Calculated properties

- formation of Rh(N(CH3)2)F5 and SiH3F from RhF6 and SiH3N(CH3)2 by gas-phase ligand exchange: r²SCAN-D4//ωB97X-D3(BJ) (remark: not checked against measurements) enthalpy of activation at 298 K relative to the separated reactants on the quartet path -116.0 kJ mol⁻¹
- molybdenite (moly disulfide) [#194], (H_{i}–V_{S}) defect complex, 2H polytype, at the measured lattice, charge +1, C3v symmetry, local vibrational mode: the highest of 2: DFT (r2SCAN) Δω_harm (H→D at the defect) -306.2 cm^-1, H/D wavenumber ratio in the harmonic approximation on deuteration of the defect 1.408
- β-ZrF4(100) with one added ZrF4 unit, reaction Zr(NH2)* + F* + NH3(g) → Zr(NH2)2* + HF(g) at the added Zr atom (originally bonded to 6 F), simulation cell with a 1.54 nm² cross-section parallel to the surface: r²SCAN+rVV10 (remark: not checked against measurements; a state may be metastable) ΔE_rxn for the ligand-uptake step 0.75 eV
- H-terminated Si(100)-(2×1) (one H per dimer atom), surface Si atom (bonded to 3 Si, and to Sb of the adsorbate; level with the adsorbate-free surface's top heavy atom) beside the adsorbed product of the step Si-H* + SbCl3 → Si-SbCl2* + HCl, areal coverage of 0.85 per square nanometer: HSE06 ΔSCF on r²SCAN+rVV10 geometries (remark: its lab check passed, but had no case like this; the product may have lower forms; less sure, as electrons probably drifted into a level that the hole pulls down) Si 2p3/2 binding energy (referenced to the vacuum level of the adsorbate-free surface, calibrated to one measured line) 104.18 eV, XPS chemical shift of Si 2p3/2 from the substrate component 0.27 eV
- C on O's site near the interface of amorphous SiO2 on amorphous InGaZnO4, 5.4 Å into the amorphous InGaZnO4 from interface 1: TASK (remark: one site in one model; the glass itself may hold the carrier; includes a wider rearrangement of the stack; an unsure charge correction; its depth differs with its charge; the same calculation in HSE06 missed its lab check) +4/+2 CTL referenced to the VBM of amorphous InGaZnO4 1.99 eV
- bare GaN(10-10), N atom (in H3N2; bonded to 2 H and N, and to Ga of the surface; donating an H bond to N) of the adsorbed product of the step N2H4 → NHNH2* + H* (N2H4 dissociates at a bond to H), coverage 1.01 per nm²: r²SCAN ΔSCF on r²SCAN+rVV10 geometries (remark: not checked against measurements; the product may have lower forms) chemical shift ΔEb of the nitrogen 1s binding energy relative to nitrogen bonded to 2 hydrogen atoms and to nitrogen in N2H4 vapour -0.27 eV, initial-state contribution to the N 1s core-level shift relative to N bonded to 2 H and N in gas-phase N2H4 2.30 eV, final-state contribution to the N 1s core-level shift relative to N bonded to 2 H and N in gas-phase N2H4 -2.57 eV
- interstitial W atom in amorphous hydrogenated silicon carbonitride, a-SiCN:H, containing 21 at.% H, EF at midgap: r²SCAN+rVV10 on r²SCAN geometries (remark: not checked against measurements; the glass is a bond-switching model; no lower charge was tried; the guest binds to a flaw of the glass in some cells) lowest-energy charge state 0.00 e
- interstitial H in amorphous In-W oxide (In:W = 14:1): HSE06 (relaxed in HSE06) + transition-state theory with r²SCAN prefactors (remark: a learned potential made the glass; the activation energy is too high, to judge by measurements on In-Ga-Zn oxides) std. dev. over samples of the defect's diffusion activation energy, q = +1, 100–400 °C 0.19 eV
- sapphire (aluminum(III) oxide), C_{O} defect, neutral charge state, spin moment 2 μB, defect density 1×10²⁰ cm⁻³, within the RTA at 300 K: PBEsol (partly with r²SCAN force constants) + T-matrix and Boltzmann transport (remark: the same calculation in r2SCAN missed its lab check; leaves out scattering by the defect's spin or reorientation) phonon frequency f_50 at 50% of the accumulated κph 4.6 THz, mean free path below which phonons carry 50% of the heat 50 nm
- gas-phase protolysis of Ir(hfac)(CO)2 by HCOOH to Ir(HCOO)(CO)2 + H(hfac), Hhfac: hexafluoroacetylacetone (enol), hfac: hexafluoroacetylacetonate: ωB97X-D3(BJ) length of the reacting Ir–O bond in the first reactant 2.05 angstrom, Ir–O Mayer bond order in the first reactant (reacting bond) 0.88, Hirshfeld charge of Ir in the first reactant 0.10 e, bond distance d(H–O) (reactant 2, reacting bond) 0.97 angstrom, Mayer's bond order for the reacting hydrogen-oxygen bond in the second-listed reactant 0.95
- initially bare Rh(111), after adsorbing 8.0 F per nm², removal of one surface atom as RhF3(g), 0.75 nm² cell: rev-vdW-DF2//r²SCAN+rVV10 (remark: not checked against measurements; an upper bound; r2SCAN+rVV10's magnetism here may be an artefact) removal energy at the easiest site found, with any ligands taken from the surface 4.72 eV
- the gas-phase protolysis Ni(acac)2 + HI → Ni(acac)I + Hacac, Hacac: acetylacetone (enol), acac: acetylacetonate: ωB97X-D3(BJ) bond distance d(H–I) (reactant 2, reacting bond) 1.61 angstrom, Mayer's bond order for the reacting hydrogen-iodine bond in the second-listed reactant 0.99
- polar orthorhombic HfO2(001) thin film (space group Pca2_1) with silicon-terminated MoSi2(001) top and bottom electrodes shorted together, 8 cation planes thick, tetragonal MoSi2 strained to fit the film, abrupt single-domain model, polarization counted from cubic fluorite: PBEsol on r²SCAN+rVV10 geometries (remark: not checked against measurements) E⊥ in the film (normal to the film plane, negative if opposing P) 5.2 MV/cm
- amorphous InGaZnO4 of low density (4.75 g/cm³), In atom (neighbours O at 2.06, 2.16 and 2.18 Å; H at 1.97 Å; nearest metal Zn at 2.80 Å; 1.59 Å from the defect) with the most spin in its sphere at an O vacancy holding one H (charge 0; as H on metal; the missing O was bonded to 2 In and 1 Zn; nearest metals In at 1.6 Å, Zn at 2.4 Å, In at 2.4 Å, Ga at 3.0 Å and In at 3.7 Å): LAK on r²SCAN geometries (remark: a learned potential made the glass; it may ionize in a larger cell; this form is never the stable one in HSE06) s contribution to the local spin moment in the PAW sphere 0.090 electrons, l = 1 projected spin population in the atom's PAW augmentation sphere 0.067 electrons, atomic d spin population ρd within the PAW radius 0.008 electrons
- hexagonal lanthanum sesquioxide, (O_{i}–Si_{La}) defect complex, charge -1, on the O site with 4 La at 2.37 to 2.45 Å, atom: O with 1 Si at 1.68 Å and 3 La at 2.63 to 2.77 Å, 1.7 Å from the defect: DFT (r2SCAN) O Bader charge q (ground state) -1.56 e, Δq_Bader(O) relative to the pristine bulk -0.20 e
- thermal ALD of Ni on an Ni(111) substrate with sequential NiCp(NO), O3 and H2 exposures in that order, doses: 10 Pa for 2 s then 100 Pa for 10 s then 100 Pa for 10 s, with 5 s purges: a mean-field microkinetic model on r²SCAN+rVV10//rev-vdW-DF2 (worse than guessing on published processes) (remark: this model missed its lab check; the model has no sink for the precursor's carbon, so any that stays limits growth; no growth of Ni; that may be false, as this functional puts deposition too far uphill) net Ni gain per ALD cycle at a substrate temperature of 100 °C 0.0088 atoms/nm²
- amorphous Ga-Zn mixed oxide with a molar Ga-to-Zn ratio of 2:1, Zn atom (neighbours O at 1.96, 1.99 and 2.36 Å; nearest metal Zn at 2.86 Å; 1.81 Å from the defect) with the most spin in its sphere at an O vacancy (charge +1; the missing O was bonded to 2 Ga and 2 Zn; nearest metals Zn at 1.8 Å, Zn at 1.8 Å, Ga at 2.1 Å, Ga at 2.4 Å and Ga at 3.5 Å): DFT (r2SCAN) (remark: not checked against measurements; a learned potential made the glass; the isotropic part lacks core polarization; this form is never the stable one in HSE06) isotropic ⁶⁷Zn hyperfine coupling constant 466 MHz, ⁶⁷Zn hyperfine principal value (smallest in magnitude) 455 MHz, intermediate-magnitude principal value of the ⁶⁷Zn hyperfine tensor 459 MHz, principal ⁶⁷Zn hyperfine coupling constant of largest magnitude 484 MHz
- the reaction CH3OH* → CH2OH* + H* on Mo(321) precovered with 1.2 C6H6 per nm², 1.67 nm² cell: RPBE//rev-vdW-DF2 (remark: the clean surface's cell may differ in width) ETS(covered) − ETS(clean), both relative to the gas phase 0.08 eV
- amorphous In-Ga mixed oxide with a molar In-to-Ga ratio of 2:1, O atom (bonded to 2 In and 1 Ga at 1.78 to 2.14 Å), quenched sample no. 8, free of defects: r²SCAN with semicore states (remark: such values missed their lab check; a learned potential made the glass) ¹⁷O quadrupolar coupling constant C_Q 5.28 MHz
- copper dialuminide [#140], pair of carbon and fluorine interstitials, θ-phase structure, supercell of 96 sites, pair separation 3.10 Å, no shared host neighbors, C with 4 Al neighbors, F with 2 Al neighbors: DFT (r2SCAN) relaxation volume change ΔV_rel on pairing -1.2 Å³, maximum host-atom displacement 0.40 angstrom, minimum C-Al distance 1.97 angstrom, minimum F-Al distance 1.81 angstrom
- regular hafnium–oxygen bond near the interface of HfO2 on GaAs(110), 1.8 Å into the amorphous HfO2 from interface 1, the upper (110) face of GaAs against HfO2, total charge 0, reaction: Hf-O + H2 → Hf-H + H-O: r²SCAN + harmonic transition-state theory (remark: one path at one site in one model; the reactants have a lower arrangement; only H's modes are counted; no tunnelling; not checked against measurements) KIE (kH/kD) of the forward reaction at 125 °C 3.1, KIE (kH/kD) of the forward reaction at 400 °C 2.3
- amorphous phase of In-Ga-Zn-O with 2:3:1 cation stoichiometry, O atom (bonded to 2 In and 2 Zn; 2.67 Å from the defect) at an O vacancy (charge +2; the missing O was bonded to 2 Ga and 1 Zn; nearest metals Zn at 2.2 Å, In at 2.5 Å, Ga at 2.7 Å, Ga at 3.0 Å and Zn at 3.2 Å): DFT (r2SCAN) (remark: not checked against measurements; a learned potential made the glass; without the cell's charged background, about 0.2 eV higher per unit of positive charge; with the core hole its sign may differ) O 1s binding energy shift in the initial-state approximation, relative to the O mean in the pristine film 0.03 eV, initial-state contribution to the O 1s binding energy shift, referenced to the same atom with no defect present 0.41 eV
- ordered AlSb0.75As0.25 [#215], Ti_{Al} defect, ordered phase of the alloy: DD-RSH-CAM (remark: this method missed its lab check) highest thermodynamically stable charge state 0.00 e, lowest stable defect charge state -1 e
- single layer of SnS-type SnS, at -2% biaxial strain, in a form that is relaxed from a start with the two planes slid opposite ways, and the metals close together between the chalcogens, on the polar form's lattice: DFT (PBEsol) (remark: not checked against measurements; the gap closes, so it's sensitive to the k-mesh; it has no polar well) energy measured from that of the polar phase 472.43 meV per 4-atom cell